DFT results

[r2SCAN-D4//ωB97X-D3(BJ)] gaseous Co(allyl), name: (allyl)cobalt (remark: not checked against measurements): vertical ionization energy = 6.65 eV, adiabatic ionization energy = 6.54 eV, vertical electron affinity = 0.93 eV
[harmonic transition-state theory on optB88-vdW//rev-vdW-DF2] elementary step ScCl* + H* ⟶ Sc* + HCl* on Al/Sc-terminated Al₃Sc(111) (remark: the same calculation in rev-vdW-DF2 missed its lab check on barriers; no saddle, and the path may rise further): log10 of the forward rate constant in s⁻¹ (200 °C, per site at unit coverages) = -17.4, log10 of the forward rate constant in s⁻¹ (300 °C, per site at unit coverages) = -11.8, log10 of the forward rate constant in s⁻¹ (400 °C, per site at unit coverages) = -7.9, log10 of the backward rate constant in s⁻¹ (300 °C, per site at unit coverages) = 11.8
[transition-state theory on optB88-vdW//r2SCAN+rVV10] a-HfO₂ slab with 6.7 surface OH per nm², reaction O-H* + Hf(OtBu)4 → O-Hf(OtBu)3* + tBuOH (Hf(OtBu)4 = tetrakis(tert-butoxo)hafnium) at a full inhibitor layer of butylphosphonic acid (bound by BuPO3H2 + OH* → PC4H10O3* + H2O; 3.3 per nm²), less one molecule per cell,, 10 Pa gas pressure, 1.19 nm² cell (remark: not checked against measurements; a surface atom is drawn up, over an unknown barrier; an unconfirmed saddle; crowded by its periodic images; one patch of a glass that a learned potential made; the separated products may be too high; with estimated vibrations): log10 of the net rate per site in s⁻¹, ignoring competing reactions (150 °C) = -2.1, log10 of the net rate per site in s⁻¹, ignoring competing reactions (250 °C) = -0.2, log10 of the net rate per site in s⁻¹, ignoring competing reactions (350 °C) = -0.4
[HSE06 on r2SCAN geometries (VASP)] cubic indium phosphide (InP) [F4̄3m], substitutional N solute on the P site at a coherent (111) twin boundary, rotation twin, q = 0 (remark: not checked against measurements): segregation energy (on the site nearest the fault plane, negative if bound) = -0.016 eV